First-principles data

| formula | space group | system | method | remark | result |
|---|---|---|---|---|---|
| Si (elemental silicon) | - | C-Sb pair (Cᵢ–Sb_Si), charge 0, Cs symmetry, local vibrational mode: the 2nd highest of 3, mainly a stretch of Si-C | r2SCAN | - | harmonic isotopic shift Δν relative to ¹²C on ¹³C labeling of the defect's C atom -26.0 cm^-1; ²⁸Si→³⁰Si isotope shift of the harmonic frequency for one Si atom 1.77 Å from the defect's C -5.6 cm^-1 |
| beta-trisilicon tetranitride | - | P-C pair (P_Si–C_Si), charge +1, Cs symmetry, local vibrational mode: the 2nd highest of 5 | r2SCAN | - | harmonic isotopic shift Δν relative to ¹²C on ¹³C labeling of the defect's C atom -10.7 cm^-1; isotopic shift in harmonic frequency on replacing ¹⁴N with ¹⁵N at a site 1.54 Å from the defect's P -28.5 cm^-1 |
| monoclinic hafnium dioxide | P2₁/c, no. 14 | Sc-C pair (Sc_Hf–C_O), charge +3, at a 3-fold site of O, C1 symmetry, local vibrational mode: the highest of 3, mainly a stretch of O-C | r2SCAN | its lab check passed, but had no case like this | harmonic isotopic shift Δν relative to ¹²C on ¹³C labeling of the defect's C atom -30.5 cm^-1; harmonic wavenumber shift Δν for ¹⁸O-for-¹⁶O substitution at one oxygen atom 1.32 Å from the defect's carbon -19.3 cm^-1 |
| GaN (gallium mononitride) | - | N-Ge pair (Nᵢ–Ge_Ga), charge 0, Cs symmetry, local vibrational mode: the 5th highest of 5, in a phonon gap | r2SCAN | its lab check passed, but had no case like this | ν_harm(¹⁵N) − ν_harm(¹⁴N) for isotopic substitution of the defect N -3.3 cm^-1 |